First-principles data

Compound & Space group & Case & Method & Remark & Result \\
\hline
monoclinic HfO2 & P21/c & S on O's site next to a vacancy of O, charge +2, on the O site with 3 Hf at 2.04 to 2.14 Å & DFT (r2SCAN) & such values missed their lab check, which had only other elements; the frozen core may make Hf's shifts 10 to 20% too large & initial-state ΔBE(Hf 4f) vs. defect-free crystal (single atom at r = 2.0 Å from defect center) 0.52 eV; initial-state chemical shift of the hafnium 4f binding energy, referenced to the perfect host, for the atom with the 3rd highest value among 3 distinct kinds located 2.7 Å from the centre of the defect 0.46 eV; initial-state ΔE_B(Hf 4f) w.r.t. perfect crystal (one atom at r = 2.7 Å from defect center, 2nd highest value of 3 site types at this r) 0.55 eV; initial-state Hf 4f BE shift vs. pristine bulk (one atom at 2.7 Å from the defect center, highest-valued of 3 distinct environments there) 0.70 eV; initial-state ΔBE(Hf 4f) vs. defect-free crystal (single atom at r = 3.6 Å from defect center) 0.54 eV \\
monoclinic ordered Hf₀.₅Zr₀.₅O₂ & No. 7 & hafnium–oxygen divacancy, polar orthorhombic phase, Hf and Zr in alternate (001) planes, charge -2, on the O site with 2 Hf at 2.04 to 2.13 Å and 1 Zr at 2.17 Å & DFT (r2SCAN) & such values missed their lab check, which had only other elements; the frozen core may make Hf's shifts 10 to 20% too large & initial-state ΔBE(Hf 4f) vs. defect-free crystal (single atom at r = 3.1 Å from defect center) -0.18 eV \\